Calculated properties

## BaZnGeO4 (P63)
r2SCAN results
average net Bader charge per Ba atom: 1.65 e
average net Bader charge per Zn atom: 1.31 e
average net Bader charge per Ge atom: 2.42 e
average net Bader charge per O atom: -1.35 e

## IrMgSr (Pnma)
r2SCAN results
average net Bader charge per Sr atom: 1.25 e
average net Bader charge per Mg atom: 1.44 e
average net Bader charge per Ir atom: -2.70 e

## PuNpBr5 (P21/m)
r2SCAN+rVV10 results
average net Bader charge per Np atom: 1.78 e
average net Bader charge per Pu atom: 1.65 e
average net Bader charge per Br atom: -0.68 e

## Ag5SbSe5 (C2/m)
r2SCAN results
average net Bader charge per Ag atom: 0.37 e
average net Bader charge per Sb atom: 1.07 e
average net Bader charge per Se atom: -0.58 e

## Zn9IrRh2 (P-1)
r2SCAN results
average net Bader charge per Rh atom: -0.66 e
average net Bader charge per Ir atom: -1.13 e
average net Bader charge per Zn atom: 0.27 e

## Ni3CoY2Si4 (P-4m2)
r2SCAN results
average net Bader charge per Y atom: 1.73 e
average net Bader charge per Co atom: -0.50 e
average net Bader charge per Ni atom: -0.91 e
average net Bader charge per Si atom: -0.06 e

## AlBiSbO6 (P-31c)
r2SCAN results
average net Bader charge per Bi atom: 2.31 e
average net Bader charge per Al atom: 2.59 e
average net Bader charge per Sb atom: 3.07 e
average net Bader charge per O atom: -1.33 e

## Ce6PuMg2 (C2/m)
r2SCAN results
average net Bader charge per Ce atom: 0.27 e
average net Bader charge per Pu atom: -1.08 e
average net Bader charge per Mg atom: -0.26 e